Simulation summary

Formula; Symmetry; Method; Volume [Å³/atom]
tetragonal NiZnC4N4; P42/mcm; DFT (r2SCAN); 17.8